First-principles data

According to r2SCAN+SOC, neutral Sn(Pd) (site 1 of 3) in orthorhombic Pd4NiCuSn2 [#47] (32-atom simulation cell) has a density of states N(E) averaged over approximately E_F ± 0.4 eV of 0.469 states/eV per atom.